α-AlF3(01-12) with one added AlF3 unit, reaction Al* + 3 F* + Ga(NMe2)3(g) → AlF2(NMe2)(g) + GaF(NMe2)2(g) at the added Al atom (originally bonded to 5 F), 1.92 nm² cell | ωB97M-V//r²SCAN+rVV10 (remark: r2SCAN+rVV10 missed its lab check on which materials etch) | overall reaction energy per atom removed 3.48 eV
HfF4(100) with one added HfF4 unit, reaction Hf* + 4 F* + 2 SiCl4(g) → HfF2Cl2(g) + 2 SiFCl3(g) at the added Hf atom (originally bonded to 6 F), periodic surface cell, 1.52 nm² in area | ωB97M-V//r²SCAN+rVV10 (remark: r2SCAN+rVV10 missed its lab check on which materials etch) | overall reaction energy per atom removed 1.48 eV
(0001) surface of fluorinated α-Al2O3, 15.3 F atoms/nm², reaction Al* + 3 F* + 3 HNMe2(g) → Al vacancy + Al(NMe2)3(g) + 3 HF(g) at a top Al atom (originally bonded to 3 O and 3 F), periodic surface cell, 1.37 nm² in area | rev-vdW-DF2//r²SCAN+rVV10 (remark: r2SCAN+rVV10 missed its lab check on which materials etch; the last uptake includes an O atom's return to its site) | overall reaction energy per atom removed 7.03 eV